First-principles data

Compound; Space group; Case; Functional; Result
FeThSe3; Cmcm; -; SevenNet-l3i5 (machine-learned potential); "arithmetic mean of the Voigt and Reuss shear moduli 34.10 GPa; E_VRH 92.52 GPa; polycrystalline Poisson's ratio ν (Hill average) 0.356; polycrystalline longitudinal sound velocity 4.243 km/s; transverse wave speed cT in a polycrystalline solid 2.004 km/s; elastic Debye temperature θD 245.2 K"
B2NP; Cm; -; PBE+D3; "arithmetic mean of the Voigt and Reuss shear moduli 109.8 GPa; E_VRH 275.4 GPa; polycrystalline Poisson's ratio ν (Hill average) 0.254; polycrystalline longitudinal sound velocity 10.86 km/s; transverse wave speed cT in a polycrystalline solid 6.239 km/s; elastic Debye temperature θD 964.1 K"
Pb4Ga; I4/mmm; -; GGA-PBE; "arithmetic mean of the Voigt and Reuss shear moduli 7.11 GPa; E_VRH 20.11 GPa; elastic tensor component C11 54.57 GPa; elastic tensor component C12 30.55 GPa; elastic tensor component C13 37.44 GPa; elastic tensor component C33 38.47 GPa"
Al3PdNiCe; P63/mmc; -; PET-OMat-S (machine-learned potential); "arithmetic mean of the Voigt and Reuss shear moduli 64.16 GPa; E_VRH 160.4 GPa; elastic tensor component C11 174.8 GPa; elastic tensor component C12 55.44 GPa; elastic tensor component C13 75.33 GPa; elastic tensor component C33 208.0 GPa"
Sr2HfZrO6; Pmm2; -; MACE-MPA-0 (machine-learned potential); "arithmetic mean of the Voigt and Reuss shear moduli 59.91 GPa; E_VRH 157.5 GPa"
CdI2-type MgI2; P-3m1; -; PBE+D3(BJ); "arithmetic mean of the Voigt and Reuss shear moduli 10.64 GPa; E_VRH 26.61 GPa; elastic tensor component C11 49.41 GPa; elastic tensor component C12 13.76 GPa; elastic tensor component C13 6.37 GPa"
cubic SnSrO3; Pm-3m; -; rigid-ion Morse (force field); "arithmetic mean of the Voigt and Reuss shear moduli 92.96 GPa; E_VRH 232.5 GPa; elastic tensor component C11 288.3 GPa; elastic tensor component C12 88.62 GPa; elastic tensor component C44 88.62 GPa; polycrystalline Poisson's ratio ν (Hill average) 0.250"
BiLi7O6; R3; on the lattice of Li7NbO6; PET-OMAD-S (machine-learned potential); "arithmetic mean of the Voigt and Reuss shear moduli 60.74 GPa; E_VRH 154.0 GPa; elastic tensor component C11 183.8 GPa; elastic tensor component C12 64.19 GPa; elastic tensor component C13 79.15 GPa; elastic tensor component C33 181.7 GPa"
InScN2; P4/mmm; -; GGA-PBEsol; "arithmetic mean of the Voigt and Reuss shear moduli 120.9 GPa; E_VRH 300.3 GPa; elastic tensor component C11 381.4 GPa; elastic tensor component C12 82.39 GPa; elastic tensor component C13 126.8 GPa"
NbTaP2; Imm2; -; PET-OMat-S (machine-learned potential); "arithmetic mean of the Voigt and Reuss shear moduli 111.6 GPa; E_VRH 281.2 GPa; polycrystalline Poisson's ratio ν (Hill average) 0.260; polycrystalline longitudinal sound velocity 6.295 km/s; transverse wave speed cT in a polycrystalline solid 3.583 km/s; elastic Debye temperature θD 470.1 K"
Ge4Si; R-3m; -; r²SCAN; "arithmetic mean of the Voigt and Reuss shear moduli 58.81 GPa; E_VRH 140.5 GPa; elastic tensor component C11 162.9 GPa; elastic tensor component C12 38.36 GPa; elastic tensor component C13 28.99 GPa"
Ti3SrBa2O9; Cmmm; -; rigid-ion Morse (force field); "arithmetic mean of the Voigt and Reuss shear moduli 89.33 GPa; E_VRH 226.9 GPa; polycrystalline Poisson's ratio ν (Hill average) 0.270; polycrystalline longitudinal sound velocity 7.040 km/s; transverse wave speed cT in a polycrystalline solid 3.952 km/s; elastic Debye temperature θD 563.0 K"